Computed values

When intermetallic CaYPt₂ (Cmcm) is calculated with derived from our DFT code (r2SCAN) and from the RPA on formation and cohesion (on r2SCAN's orbitals), the discrepancy in energy of formation between the random-phase approximation and the exchange-correlation functional is 0.07 eV/atom.

We ran derived from our DFT code (r2SCAN) and from the RPA on formation and cohesion (on r2SCAN's orbitals) on the cobalt aluminum sulfide CoAlS₃ (Pnma) and found that its discrepancy in energy of formation between the random-phase approximation and the exchange-correlation functional is 0.01 eV/atom.

When cubic SrTiO3 (Pm-3m) is calculated with derived from our DFT code (r2SCAN) and from the RPA on formation and cohesion (on r2SCAN's orbitals), the discrepancy in energy of formation between the random-phase approximation and the exchange-correlation functional is 0.05 eV/atom.

When HfTiPd6 (Fm-3m) is calculated with derived from ABINIT (r2SCAN) and from the RPA on formation and cohesion (on r2SCAN's orbitals), the discrepancy in energy of formation between the random-phase approximation and the exchange-correlation functional is 0.06 eV/atom.

We ran derived from our DFT code (r2SCAN) and from the RPA on formation and cohesion (on r2SCAN's orbitals) on Ti₅CN₄ (I4/m) and found that its discrepancy in energy of formation between the random-phase approximation and the exchange-correlation functional is 0.15 eV/atom.

We ran derived from our DFT code (r2SCAN) and from the RPA on formation and cohesion (on r2SCAN's orbitals) on intermetallic CaRhGa₂ (Cmcm) and found that its discrepancy in energy of formation between the random-phase approximation and the exchange-correlation functional is 0.07 eV/atom.

We ran derived from our DFT code (PBEsol) and from the RPA on formation and cohesion (on r2SCAN's orbitals) on the barium nickel carbide BaNiC₂ (P4/mmm) and found that its discrepancy in energy of formation between the random-phase approximation and the exchange-correlation functional is 0.11 eV/atom.

When the hafnium telluride HfTe (I4₁md) is calculated with derived from our DFT code (r2SCAN) and from the RPA on formation and cohesion (on r2SCAN's orbitals), the discrepancy in energy of formation between the random-phase approximation and the exchange-correlation functional is 0.01 eV/atom.